First-principles data

compound, space group, case, theory, result
Ta4NbVN6, P-6, -, GGA-PBEsol, density of states within about 0.4 eV of the Fermi level 0.194 states/eV per atom
Cu4InBi, P-6m2, on the lattice of Co4InBi, GGA-PBEsol, mean distance to the nearest neighbour 2.476 Å; mean distance from the Cu site to its first shell of neighbours 2.666 Å